DFT results

## Zr2MnPt [P4/mmm]
r2SCAN meta-GGA results
log moment slope with log volume: 1.08
hydrostatic bulk modulus: 121 GPa

## ZrNbMn$_{4}$ [C2/m]
r2SCAN meta-GGA results
log moment slope with log volume: 1.57
hydrostatic bulk modulus: 91.5 GPa

## Cr$_{2}$MnGa [Imm2]
r2SCAN meta-GGA results
log moment slope with log volume: 1.08
hydrostatic bulk modulus: 86.7 GPa

## Fe13Ge3 [Pm-3m]
r2SCAN meta-GGA results
log moment slope with log volume: 0.66
hydrostatic bulk modulus: 161 GPa

## Co4CuGa5 [P4/mmm]
r2SCAN meta-GGA results
log moment slope with log volume: 2.28
hydrostatic bulk modulus: 168 GPa

## Ba$_{3}$Sr$_{2}$InAl$_{5}$ [P$\bar{6}$m2]
r2SCAN meta-GGA results
log moment slope with log volume: 5.43
hydrostatic bulk modulus: 31.0 GPa

## LaIr$_{3}$Cu$_{2}$ [P6/mmm]
r2SCAN meta-GGA results
log moment slope with log volume: 5.71
hydrostatic bulk modulus: 192 GPa

## La$_{2}$Y [P$\bar{3}$m1]
r2SCAN meta-GGA results
log moment slope with log volume: 1.74
hydrostatic bulk modulus: 26.2 GPa

## YCoGa [Pnma]
r2SCAN meta-GGA results
log moment slope with log volume: 1.34
hydrostatic bulk modulus: 79.7 GPa

## La$_{2}$GeSi$_{2}$ [Cmcm]
r2SCAN meta-GGA results
log moment slope with log volume: -0.35
hydrostatic bulk modulus: 71.9 GPa

## FeCo10B3 [Fm-3m]
r2SCAN meta-GGA results
log moment slope with log volume: 0.84
hydrostatic bulk modulus: 226 GPa

## TaCoRh [P6$_{3}$/mmc]
r2SCAN meta-GGA results
log moment slope with log volume: 3.25
hydrostatic bulk modulus: 250 GPa

## Ti2Co3Zn [P4/mmm]
r2SCAN meta-GGA results
log moment slope with log volume: 2.22
hydrostatic bulk modulus: 158 GPa

## Sm$_{4}$Fe$_{3}$B$_{6}$ [C2/m]
r2SCAN meta-GGA results
remark: 4f moments left out
log moment slope with log volume: 1.34
hydrostatic bulk modulus: 91.6 GPa

## La2Co4GeSi3 [P4mm]
r2SCAN meta-GGA results
log moment slope with log volume: 2.98
hydrostatic bulk modulus: 106 GPa

## TiV$_{2}$Ru$_{3}$ [P4/mmm]
r2SCAN meta-GGA results
log moment slope with log volume: 4.54
hydrostatic bulk modulus: 244 GPa